ωB97M-V//PBE0-D3(BJ) run on gas-phase reaction Zr(NMe2)3(OtBu) → Zr(NMe2)3(OH) + Me2C=CH2 (remark: not checked against measurements) finished: activation enthalpy at 298 K (one step) = 257.5 kJ/mol, Gibbs energy of activation at 298 K and 1 bar (one step) = 256 kJ/mol, Gibbs energy of activation at 500 K and 1 bar (one step) = 254 kJ/mol, Gibbs energy of activation at 700 K and 1 bar (one step) = 252 kJ/mol
RPBE//rev-vdW-DF2 run on surface reaction C2H5_ads → CH3CH_ads + H_ads on RhAl(110), Al/Rh termination (remark: not checked against measurements) finished: reaction energy (each species adsorbed separately) = 0.26 eV
HSE06 ΔSCF on r2SCAN geometries run on low-density amorphous structure of InGaZnO4 at 5.53 grams per cubic centimetre, O atom (of a hydroxyl; neighbours In at 2.10 Å (which has 6 O), In at 2.23 Å (4 O); H at 0.974 Å; 0.97 Å from the defect) at interstitial H (charge -1; as a hydroxyl; nearest metals In at 2.6 Å, In at 2.7 Å, In at 2.9 Å, Ga at 3.1 Å and In at 3.3 Å) (remark: a learned potential made the glass; metals trap two of the electrons, and in HSE06 such forms are almost never as stable as charge +1; without the cell's charged background, about 0.2 eV higher per unit of positive charge) finished: core-level O 1s binding-energy shift (relative to its element's mean in the defect-free film) = 0.37 eV
LAK on r2SCAN geometries run on a-In–Ga–Zn–O with cation ratio In:Ga:Zn = 2:1:1, Ga atom (bonded to 4 O at 1.79 to 1.90 Å), quenched, defect-free, sample ID 7 (remark: such values missed their lab check; a learned potential made the glass) finished: quadrupole coupling C_Q of ⁷¹Ga = -16.0 MHz
DFT-PBEsol run on B31 NiSi, manganese incorporated on the nickel sublattice (Mn_Ni) (remark: it may have changed its form; not checked against measurements) finished: change in formation energy at -2% biaxial strain in the (001) plane = -127 meV
ωB97M-V//PBE0-D3(BJ) run on gas-phase reaction Ti(MeCp)(OiPr)3 → Ti(MeCp)(OH)(OiPr)2 + propene (remark: not checked against measurements) finished: activation enthalpy at 298 K (one step) = 248.9 kJ/mol, Gibbs energy of activation at 298 K and 1 bar (one step) = 250 kJ/mol, Gibbs energy of activation at 500 K and 1 bar (one step) = 251 kJ/mol, Gibbs energy of activation at 700 K and 1 bar (one step) = 251 kJ/mol
DFT-r2SCAN run on amorphous In-Ga-O with In:Ga = 1:1, In atom (bonded to 6 O; 3.85 Å from the defect) at an O vacancy holding two H (charge 0; as two H on metals; the missing O was bonded to 1 In and 2 Ga; nearest metals Ga at 1.9 Å, Ga at 2.0 Å, In at 2.2 Å, In at 3.2 Å and Ga at 3.2 Å) (remark: such values missed their lab check, which had only other elements; a learned potential made the glass) finished: quadrupole coupling C_Q of ¹¹⁵In = 126 MHz, field-gradient asymmetry η = 0.76
RPBE on r2SCAN+rVV10 geometries run on W adatom on free-standing graphene with a divacancy having 4 edge C atoms substituted by N (remark: not checked against measurements; leaving the opening costs more) finished: barrier to pass through the sheet from where it lands = 0.67 eV
DFT (LDA) run on vacancy-compensated Y-doped Pca2₁ Hf0.5Zr0.5O2, Y on 12.5% of cation sites and vacancies on 3.12% of O sites, unstressed, one Hf14Zr14Y4O62 special quasi-random structure, single-domain, long axis labelled 1, positive 3 along the polarization relative to the fluorite parent phase (remark: not checked against measurements) finished: elastic constant C11 = 350 GPa, elastic constant C22 = 394 GPa, elastic constant C33 = 396 GPa, elastic constant C23 = 143 GPa, elastic constant C13 = 132 GPa, elastic constant C12 = 159 GPa
r2SCAN-D4//ωB97X-D3(BJ) run on ionizing electron–Cr(PF3)3 collision producing Cr(PF3)2 + PF3⁺ + 2e in the gas phase (remark: not checked against measurements; a ground state's spin is unsure) finished: thermochemical threshold energy at 0 K = 12.34 eV
harmonic transition-state theory on RPBE//rev-vdW-DF2 run on reaction H2* → 2 H* on Al/Ni-terminated NiAl(110) precovered with 8.5 O per nm², periodic surface cell of 0.94 square nanometres finished: log10 of the forward rate constant in s⁻¹ (200 °C) = 5.8, log10 of the forward rate constant in s⁻¹ (300 °C) = 6.6, log10 of the forward rate constant in s⁻¹ (400 °C) = 7.2, log10 of the backward rate constant in s⁻¹ (300 °C, per site at unit coverages) = 12.5, log10 of the reaction probability per collision from the gas (300 °C, if the layer doesn't block it) = -6.5
one-shot HSE06 on r2SCAN+rVV10 orbitals and geometries run on free-standing (001)-cut slab of Pbca TiO2 (brookite) containing 5 layers of metal atoms, Miller indices referred to a 9.2 × 5.4 × 5.1 Å cell, clean surface (remark: not checked against measurements; these methods wrongly put other TiO2 phases below rutile) finished: energy relative to the bulk rutile (P42/mnm) phase = 251.5 meV per cation, energy of the crystal that it was cut from relative to the bulk rutile (P42/mnm) phase = -42.7 meV per cation
r2SCAN+rVV10 run on hydroxylated (-111) surface of monoclinic HfO2 with 2.3 terminal OH/nm² and 2.3 bridging OH/nm², band of the bend of NH bonded to C and Hf (mixed with the bend of CH bonded to two C; C-C stretch of CH bonded to two C; the higher in wavenumber of 2 such; one mode per cell) at the reacting site after the step OH* + aniline → NHPh* + H2O, slab model with a cell area of 1.3 nm² (remark: not checked against measurements; the product may have lower forms) finished: infrared intensity (per cell, field normal to the surface) = 19 km/mol
ωB97M-V//ωB97X-D3(BJ) run on gas-phase silylation reaction ZrCl4 + SiHCl3 → Zr(SiCl3)Cl3 + HCl (remark: not checked against measurements) finished: activation enthalpy at 298 K (from separated reactants, singlet path) = 195.3 kJ/mol
transition-state theory on rev-vdW-DF2//r2SCAN+rVV10 run on bare Ru(0001), reaction RuO4 → RuO3* + O* at a full inhibitor layer of C6H6 (bound by C6H6 → C6H6*; 2.5 per nm²), 1.57 nm² cell, gas at 10 Pa (remark: not checked against measurements; an upper limit; includes a rearrangement of the surface; the inhibitors move aside, over an unknown barrier; with estimated vibrations) finished: log10 of the net rate per site in s⁻¹, ignoring competing reactions (150 °C) = 4.3, log10 of the net rate per site in s⁻¹, ignoring competing reactions (250 °C) = 4.3, log10 of the net rate per site in s⁻¹, ignoring competing reactions (350 °C) = 4.2
PBEsol ΔSCF on r2SCAN+rVV10 geometries run on α-cristobalite SiO2(101) with 4.9 Q³ silanols/nm², N atom (in C4H12N2Si; bonded to 2 C and Si; accepting an H bond from O) of the adsorbed product of the step O-SiH(NMe2)2* + H → O-Si(NMe2)2* + H2 (earlier: SiH(NMe2)3 binds at O-H and loses NMe2 as HNMe2), coverage = 0.61/nm2 (remark: not checked against measurements; the product may have lower forms) finished: core-level N 1s binding-energy shift (relative to N bonded to 2 C and Si in gaseous SiH(NMe2)3) = 0.65 eV